## SiH₂Cl₂* dissociation to SiH₂Cl* and Cl* on the Ni/Si-terminated NiSi(111) surface at a preadsorbed CO coverage of 8.6 nm⁻², surface cell area 1.16 nm²
RPBE//rev-vdW-DF2 results
remark: the barrier may be too high, as the path starts above the reactants' lowest state; the layer rearranges into a higher form than its reference, and a lower one may exist
energy of the transition state relative to the gas-phase reactant: 4.31 eV

## hexagonal lanthana, defect pair of Sr substituting for La and Si substituting for La, charge +1, spin 1/2, about C1 symmetry, nucleus: O with 5 La at 2.61 to 2.81 Å and 3 O at 2.80 to 2.98 Å, with the most spin
HSE06 hybrid DFT results
remark: a lower, rearranged state exists
net p spin on the atom (in its PAW sphere): 0.691 electrons

## AlAs (space group F-43m), Be on Al's site at the Al core of the 90° Shockley partial, Burgers vector 1/6⟨112⟩, line along ⟨110⟩, glide plane (111), core structure: glide set, with the double-period reconstruction, one defect per 16.1 Å of line
HSE06 on r2SCAN geometries results
remark: not checked against measurements; includes the potential of a charged line, which depends on the cell
transition level above the bulk valence band (+1/-1, at the core): 1.59 eV

## SiO₂(101) (α-cristobalite, 4.9 single silanols/nm²), reaction O-H* + ZnMe2 → O-ZnMe* + CH4 (first ligand exchange), 1.63 nm² supercell
r2SCAN+rVV10 results
highest occupied level of the slab (before the step, relative to vacuum): -8.31 eV
lowest unoccupied level of the slab (before the step, relative to vacuum): -1.59 eV
change in the cell's outward dipole (at the transition state, from the surface before the step): 0.18 e Å

## amorphous In-Ga-Zn oxide (In:Ga:Zn = 1:4:1), O atom (bonded to 2 Ga and 1 Zn; 2.85 Å from the defect) at an O vacancy (charge +2; the missing O was bonded to 2 Ga and 1 Zn; nearest metals Ga at 2.0 Å, Ga at 2.3 Å, Ga at 2.6 Å, Zn at 2.7 Å and In at 3.4 Å)
HSE06 on r2SCAN geometries results
remark: such values missed their lab check; a learned potential made the glass; includes a lasting rearrangement of the glass
quadrupole coupling C_Q of ¹⁷O: 5.40 MHz

## iridium (space group Fm3̄m), kink in the A-type step on the (111) surface, non-reconstructed (659) vicinal model, 9.5 Å between kinks, 8.9 Å terraces, Ir site with CN = 6 for r_cut = 3.25 Å
DFT (PBEsol) results
outward displacement from the bulk site (normal to the vicinal surface): -0.17 Å
mean change in its bond lengths from the bulk: -3.4 %
centre of its occupied d states (relative to the Fermi level): -2.76 eV

## a bilayer of GaSe-type GaInS2 (S-In-Ga-S from the bottom) on PtSe2 in AbC CaaC stacking, sites lettered from the bottom, anions in capitals, strained to a common lattice
HSE06-D3(BJ) on r2SCAN+rVV10 geometries results
remark: not checked against measurements
electrostatic potential step (vacuum above minus below): 440.1 mV

## tetragonal SnO₂ (P42/mnm) doped with 5.7×10²⁰ cm⁻³ Se (1.04% of the O sites), neutral dopant superlattice, lattice fixed at the undoped r2SCAN value, Cs site, without SOC
r2SCAN meta-GGA results
remark: not checked against measurements; another form is close in energy, and other methods may prefer it
computed mean energy of the Se p level in the gap (above the valence band edge): 0.63 eV
computed bottom of the Se p level in the gap (above the valence band edge): 0.62 eV
computed top of the Se p level in the gap (above the valence band edge): 0.64 eV
filling of the Se p level in the gap: 100 %
share on Se of the Se p level in the gap: 45 %

## reaction Rh(MeCp)(chd)* → Rh(cyclo[CH2CHCHCHCHCH])(MeCp)* + H* on Rh(111) precovered with 7.6 CO per nm², 1.57 nm² cell, chd: 1,3-cyclohexadiene
harmonic transition-state theory on r2SCAN+rVV10//rev-vdW-DF2 results
remark: the same calculation in rev-vdW-DF2 missed its lab check on clean surfaces' barriers; the barrier may be too high, as the path starts above the reactants' lowest state; any barrier to entering the layer is left out; the slab's lower magnetic state isn't used; may be too fast, as any rise to the separated fragments isn't counted
log10 of the reaction probability per collision from the gas (300 °C, if the layer doesn't block it): 0.0

## the reaction SiClN(CH3)2* → SiN(CH3)2* + Cl* on Si-terminated HfSi(210) (axes b < c < a)
harmonic transition-state theory on RPBE//rev-vdW-DF2 results
log10 of the forward rate constant in s⁻¹ (200 °C): 10.1
log10 of the forward rate constant in s⁻¹ (300 °C): 10.6
log10 of the forward rate constant in s⁻¹ (400 °C): 10.9
log10 of the backward rate constant in s⁻¹ (300 °C, per site at unit coverages): 8.0

## (111) face of silicon capped with chlorine atoms, reaction BH3(g) + Cl* → BH2* + HCl(g) (exchange with a surface group; the two bonds swap partners) at a surface Si atom, 1.15 nm² surface cell
r2SCAN+rVV10 results
remark: not checked against measurements
reaction energy (from the separated reactants to the separated products): 0.68 eV

## bixbyite indium(III) oxide, Na substituting for In, In(C2) site, q = -2, without phonon-carrier scattering
HSE06 (partly with r2SCAN force constants) + T-matrix and Boltzmann transport results
remark: the same calculation in r2SCAN missed its lab check on dopants that give free carriers; the defect's scattering is probably a little low; the change in the bonds probably reaches beyond the atoms calculated
lattice thermal conductivity at 300 K (1e17 defects/cm³): 12.8 W/(m K)
lattice thermal conductivity at 300 K (1e18 defects/cm³): 12.7 W/(m K)
lattice thermal conductivity at 300 K (1e19 defects/cm³): 12.6 W/(m K)
lattice thermal conductivity at 300 K (1e20 defects/cm³): 11.7 W/(m K)
lattice thermal conductivity at 300 K (1e21 defects/cm³): 8.17 W/(m K)

## wurtzite Al₀.₆₇Sc₀.₃₃N(0001) capacitor with short-circuited Mo(110) electrodes, 8 cation planes thick, ordered alloy with zigzag chains of the rarer cation, bcc Mo strained to fit the film, abrupt single-domain model, with 1/3 N removed and 1/3 O added for each outermost cation at its top interface, polarized toward the top interface
r2SCAN+rVV10 results
remark: not checked against measurements; includes any change in the interface's reconstruction
energy change from the stoichiometric interface (relative to N2 and O2 at 0 K, uncorrected): -3.02 eV per N replaced

## MgZn3Se4 (space group P-43m), Ti on Zn's site, an ordered alloy, with the pure elements as reservoirs
HSE06 hybrid DFT results
remark: a hybrid suits this metal reservoir poorly; not checked against measurements
formation energy with Fermi level in mid gap: -0.47 eV
most stable charge with Fermi level in mid gap: 1 e
formation energy with Fermi level at valence band top (charge +2): -2.18 eV
formation energy with Fermi level at valence band top (charge +1): -1.79 eV
formation energy with Fermi level at valence band top (charge 0): -0.20 eV

## tetragonal (P42/nmc) HfO2 with Si on 6.25% of the cation sites and Ti on 6.25% of the cation sites, stress-free, one quasi-random Hf28Si2Ti2O64 cell
DFT-LDA results
remark: not checked against measurements; the tetragonal cell is distorted, and is tetragonal only on average; the cell is held, and may deform if free
mean optical permittivity: 5.21

## wurtzite gallium(III) nitride, Ir substituting for Ga, charge +1, spin 1/2, about Cs symmetry, nucleus: Ga with 4 N at 1.94 to 1.98 Å, 3.26 Å from the atom with the most spin, mean of 2 alike
PBEsol on HSE06 geometries results
quadrupole coupling eQVzz/h of ⁶⁹Ga: 10.9 MHz
net spin on the atom (in its Voronoi cell): 0.007 electrons

## Hf at the Σ9 (221)[1-10] symmetric tilt grain boundary in bcc Mo, one solute atom per 0.89 nm²
DFT (PBEsol) results
remark: only its sign in r2SCAN was checked against measurements
Rice-Wang change in the work of separation per solute atom (negative if embrittling) (solute at its most stable site on either fracture surface): 0.35 eV

## tellurium-doped 2H-MoSe₂ (P63/mmc) at a doping level of 6.7×10²⁰ atoms/cm³ (2.08% Se-site substitution), layered crystal in bulk form, neutral dopant superlattice, r2SCAN+rVV10 cell parameters of the undoped host, SOC excluded
TASK on r2SCAN+rVV10 geometries results
remark: not checked against measurements
shift of the valence band edge on doping (aligned at the host's cores): 0.003 eV
spectral weight kept by the valence band edge: 100 %
share of the valence band edge on Te: 0.6 %
shift of the conduction band edge on doping (aligned at the host's cores): -0.017 eV
spectral weight kept by the conduction band edge: 96 %
share of the conduction band edge on Te: 1.1 %

## amorphous In-Ga-O with In:Ga = 2:1, O atom (bonded to 1 In and 2 Ga at 1.83 to 2.27 Å), quenched structure 7, no defects
r2SCAN with semicore states results
remark: such values missed their lab check; a learned potential made the glass
quadrupole coupling C_Q of ¹⁷O: 5.34 MHz

## monoclinic hafnia (space group P2₁/c), Os substituting for Hf, charge +2, spin 1, about C1 symmetry, nucleus: O with 1 Os at 1.93 Å and 2 Hf at 2.17 to 2.19 Å, 1.93 Å from the atom with the most spin
HSE06 hybrid DFT results
isotropic ¹⁷O hyperfine coupling a: -6.76 MHz
axial ¹⁷O hyperfine coupling b (A∥ = a + 2b): -11.0 MHz
quadrupole coupling eQVzz/h of ¹⁷O: -6.08 MHz
field-gradient asymmetry η: 0.23
net spin on the atom (in its Voronoi cell): 0.180 electrons
net s spin on the atom (in its PAW sphere): 0.003 electrons

## HfZrO4 (space group Pc), La on Zr's site next to a vacancy of O, on the O site with 1 Hf + 2 Zr neighbours at a mean 2.11 Å, net spin 0 μB at charge +1 and 1 μB at charge 0
DD-r2SCAN results
remark: the host also self-traps holes; such values missed their lab check
emission width at 0 K (hole capture at charge 0): 0.51 eV

## BN (space group F-43m), Si on B's site next to interstitial H, charge +1, spin 1/2, about C3v symmetry, nucleus: N with 3 B at 1.57 Å and 1 Si at 1.70 Å, 3.32 Å from the atom with the most spin
DD-PBE0 on HSE06 geometries results
remark: this charge is never the stable one
isotropic ¹⁴N hyperfine coupling a: 4.93 MHz
axial ¹⁴N hyperfine coupling b (A∥ = a + 2b): 0.40 MHz
quadrupole coupling eQVzz/h of ¹⁴N: -0.65 MHz
net spin on the atom (in its Voronoi cell): 0.005 electrons

## amorphous In-Zn-O with In:Zn = 1:5, O atom (neighbours Zn at 1.95 Å (which has 4 O), Zn at 2.04 Å (5 O), Zn at 2.05 Å (4 O), Zn at 2.11 Å (4 O); 1.92 Å from the defect) at an O vacancy (charge +2; the missing O was bonded to 4 Zn; nearest metals Zn at 1.9 Å, Zn at 2.0 Å, Zn at 2.1 Å, Zn at 2.5 Å and Zn at 2.9 Å), 1 eV broadening applied, energy calibrant: measured ZnO peak
LAK with a full core hole on r2SCAN geometries results
remark: such values missed their lab check; a learned potential made the glass
onset of the O K-edge absorption (where the cross-section reaches 0.25 Mb): 532.00 eV
centroid of the O K-edge absorption (over 528 to 548 eV): 538.17 eV
peak energy of the O K-edge absorption (1st of 2 peaks): 534.6 eV
peak energy of the O K-edge absorption (2nd of 2 peaks): 543.1 eV

## amorphous In-Ga oxide (In:Ga = 1:5), O atom (of a hydroxyl; neighbours Ga at 1.91 Å (which has 4 O), Ga at 2.03 Å (5 O); H at 1.005 Å; 1.0 Å from the defect) at interstitial H (charge -1; as a hydroxyl; nearest metals Ga at 2.5 Å, Ga at 2.5 Å, Ga at 2.6 Å, Ga at 2.6 Å and Ga at 2.9 Å)
r2SCAN meta-GGA results
remark: not checked against measurements; a learned potential made the glass; metals trap two of the electrons, and in HSE06 such forms are almost never as stable as charge +1; includes a lasting rearrangement of the glass; without the cell's charged background, about 0.2 eV higher per unit of positive charge; with the core hole its sign may differ
initial-state O 1s binding-energy shift (relative to its element's mean in the defect-free film): 0.77 eV
initial-state O 1s binding-energy shift (relative to the same atom without the defect): 0.82 eV